DFT results

Task: estimate the r2SCAN+rVV10 result for Ge substituting for Si in SrRhCoSi2 (I-4m2) (1 in 10).
Answer: density of states within about 0.4 eV of the Fermi level 0.385 states/eV per atom

Task: estimate the PBEsol+D3(BJ) result for the BaAg2Sb2(110) surface (P4/nmm) (9.5 Å film).
Answer: density of states within about 0.2 eV of the Fermi level 0.466 states/eV per atom